First-principles data

compound & symmetry & system & method & remark & result \\
\hline
PbI$_{2}$/PtSeTe vdW heterojunction & - & - & r²SCAN+rVV10 with HSE06 band edges & - & electron barrier from the lower sheet into the upper -0.626 eV \\
ZrAuZnGa & Pmmm & 197Au Mössbauer spectrum & r2SCAN & - & quadrupole splitting (Au) 1.40 mm/s; field gradient Vzz (Au) 12.8 ×10²¹ V/m²; field gradient's asymmetry (Au) 0.44 \\
La$_{4}$Os$_{6}$O$_{19}$ & I23 & - & r2SCAN & - & Curie Weiss temperature 77 K \\
Ru2MnGe & Fm-3m & - & r2SCAN & - & lowest plasmon 19.71 eV \\
InCrCl$_{6}$ & C2 & - & r²SCAN with spin–orbit coupling & - & orbital moments (spins along [0.13 0 1], Cr) -0.016 μB; orbital moments (spins along [0.99 1 0.20], Cr) -0.016 μB \\
Cu$_{2}$Al$_{2}$TeS$_{3}$ & C2 & - & r2SCAN & signs depend on the cell's orientation & Pockels coefficient (r22) 0.88 pm/V; Pockels coefficient (r63) 0.84 pm/V; Pockels coefficient (r52) 0.59 pm/V; Pockels coefficient (r43) 0.57 pm/V; Pockels coefficient (r61) 0.52 pm/V; Pockels coefficient (r41) 0.50 pm/V \\
Ba$_{8}$Rh$_{2}$Pt & C2/m & - & r²SCAN+rVV10 & - & field gradient Vzz (Pt) 10.8 ×10²¹ V/m²; field gradient's asymmetry (Pt) 0.96 \\
Sc$_{5}$In$_{2}$Sb & I4/mcm & - & r2SCAN & - & spin wave stiffness 651 meV Å²; exchange stiffness 3.2 pJ/m \\
UOs3 & Pm-3m & - & r2SCAN & - & field gradient Vzz (Os) -12.5 ×10²¹ V/m²; field gradient's asymmetry (Os) 0.00; quadrupole coupling size (Os) 260 MHz; highest NQR line (Os) 130 MHz \\
a-Si$_{42.86}$N$_{57.14}$ & - & point defect v$_{\mathrm{N}}$, site average & HSE06 & this method missed its lab check in oxides; a learned potential made the glass; only 4 of 12 sites gave a value & vertical level above valence band (charge +2 to +1) 1.95 eV; vertical level below conduction band (charge +2 to +1) 2.28 eV \\
Mg$_{2}$Pt$_{2}$Ga & C2/c & - & r2SCAN & - & field gradient Vzz (Pt) -36.3 ×10²¹ V/m²; field gradient's asymmetry (Pt) 0.50 \\
Ca4PtAg & P4/mmm & - & r2SCAN & - & field gradient Vzz (Pt) 0.30 ×10²¹ V/m²; field gradient's asymmetry (Pt) 0.00 \\